Calculated properties

VSi2 (space group P6222), Br_i, Br takes a site of Si and pushes that atom out, under 1 bar of Br2, if no compound forms; r2SCAN meta-GGA (remark: not checked against measurements; the lowest interstitial has a host atom off its site, which may take a high barrier to reach; in the undisturbed crystal it would dissolve less, bind to vacancies much more strongly and perhaps move faster); base-10 logarithm of the solid solubility of bromine at 100 °C in atoms per matrix atom -113.4; base-10 logarithm of the solid solubility of bromine at 400 °C in atoms per matrix atom -65.0; base-10 logarithm of the solid solubility of bromine at 800 °C in atoms per matrix atom -42.4
the reaction hfac* + CH3OH* → Hhfac* + CH3O* on Ir(211), Hhfac: hexafluoroacetylacetone (enol), hfac: hexafluoroacetylacetonate; harmonic transition-state theory on rev-vdW-DF2 (remark: this method missed its lab check on barriers); log10 of the forward rate coefficient in s⁻¹ per surface site at 200 °C, for unit coverages of the reactants 10.9; log10 of the forward rate coefficient in s⁻¹ per surface site at 300 °C, for unit coverages of the reactants 11.0; log10 of the forward rate coefficient in s⁻¹ per surface site at 400 °C, for unit coverages of the reactants 11.1; log10 of the reverse rate coefficient in s⁻¹ per surface site at 300 °C, for unit coverages of the reacting species 8.9
reaction Ti(N(CH3)2)4* → Ti(N(CH3)2)3* + N(CH3)2* on Si/Ti-terminated C54-TiSi2(131) (axes a < b < c); RPBE//rev-vdW-DF2 (remark: this method puts whole depositions too far uphill); ΔE_rxn (species adsorbed separately) -2.05 eV
the aqueous cleavage of the Si-P bond of SiF3-PH2 (a cluster model of phosphorus-doped silicon) by OH⁻, 3 further explicit waters, etchant at 1 mol/L, associative path; LC-ωPBE-D3(BJ)/SMD//B3LYP-D4 (remark: this method missed its lab check); free energy of the pre-reaction complex with respect to the isolated reactants at 25 °C 32.4 kJ/mol; free-energy difference at 25 °C (first intermediate, an adduct, minus separated reactants) -71.3 kJ/mol; Gibbs free energy of TS2 (Si–P bond cleavage) relative to the separated reactants at 25 °C -2.6 kJ/mol; G(INT2) − G(separated reactants) at 25 °C (bond broken, new group on the center) -22.8 kJ/mol; ΔG of the product complex vs. separated reactants (25 °C) -151.3 kJ/mol
wurtzite GaN (space group P63mc), Be on Ga's site next to P on N's site, charge +1, C1 symmetry, local vibrational mode: the 8th highest of 8, mostly of atoms other than the defect's Be, in a phonon gap; r2SCAN meta-GGA (remark: its lab check passed, but had no case like this); ω_harm 365 cm-1
ordered AlSb0.75As0.25 (space group P-43m), Mg_Al, an ordered alloy; r2SCAN+rVV10 with HSE06 band edges (remark: spin-orbit coupling matters here, and is left out; may be too deep; only probably shallow; this method missed its lab check); acceptor ionization energy (-/0) 0.12 eV; charge-state transition level (-/0) under the CBM 1.30 eV
Si on C's site near the interface of nitrided SiO2 on the polar faces of 4H-SiC, 6.4 Å into the 4H-SiC from interface 1, the Si face, (0001), of 4H-SiC against nitrided SiO2, at a site bonded to 4 Si; HSE06 hybrid DFT (remark: one site in one model; this method missed its lab check); effective correlation energy U (negative for negative-U behavior), charge state +1 0.49 eV
Si0.5Ge0.5(100) passivated with OH on the Si end and H on the Ge end of every dimer, switching sides from one dimer to the next in the row, In atom (in C2H6In; bonded to 2 C, and to O of the surface) of the adsorbed product of the step O-H* + InMe3 → O-InMe2* + CH4, coverage 0.82 per nm²; r2SCAN on r2SCAN+rVV10 geometries (remark: one random arrangement of the alloy; the product may have lower forms); ground-state partial charge on In from Bader analysis 1.34 e; final-state Bader charge of In, including the core-hole charge 1.70 e; number of electrons gained by the adsorbate on core-hole formation from Bader analysis, which overestimates the charge transfer 0.30